First-principles data

1. GeBr2F10 (space group P21/c): r2SCAN with spin–orbit coupling r2SCAN gap with SOC 3.56 eV
2. calcium indium germanide Ca3In2Ge4 (space group C2/m): DFT-r2SCAN elastic tensor component C46 9.6 GPa
3. intermetallic Mn2VSn (space group Fm-3m): DFT-r2SCAN DOS at the Fermi level (SOC included) 0.19 per eV per atom
4. intermetallic BaAuZn2Ga (space group I4mm): DFT-r2SCAN unscreened plasma energy of the conduction electrons 4.18 eV, lowest of the three principal unscreened plasma energies 4.09 eV, lowest plasmon excitation energy 10.31 eV, −ε′/ε″ (633 nm) 0.27, fraction of incident sunlight absorbed by an opaque specimen 36 %, VLT (10 nm film) 21 %